Crystal; Space group; Method; Result
CsNaCeF6; P-31c; r2SCAN; "quadrupole coupling size (Na) 0.503 MHz; highest NQR line (Na) 0.252 MHz; field gradient Vzz (Ce) 6.75 ×10²¹ V/m²; field gradient's asymmetry (Ce) 0.00; field gradient Vzz (F) 2.16 ×10²¹ V/m²; field gradient's asymmetry (F) 0.03"
MnZr6I12; R-3, #148; r²SCAN+rVV10; "quadrupole coupling size (Zr) 11.4 MHz; highest NQR line (Zr) 3.31 MHz"